aluminum nitride, defect pair of Li incorporated on the Al sublattice and Ti incorporated on the Al sublattice, charge -2, spin 1/2, about Cs symmetry, nucleus: Al with 4 N at 1.83 to 1.90 Å, 2.95 Å from the atom with the most spin, mean of 2 alike; hybrid DFT (HSE06); quadrupole coupling constant C_Q(²⁷Al): -6.06 MHz; η_EFG: 0.24; site spin magnetisation (Voronoi-cell integration): 0.005 electrons; s-projected spin magnetization within the atom's PAW sphere: 0.001 electrons; l = 1 component of the spin population in the atom's PAW sphere: 0.001 electrons; d-projected spin magnetization within the atom's PAW sphere: 0.001 electrons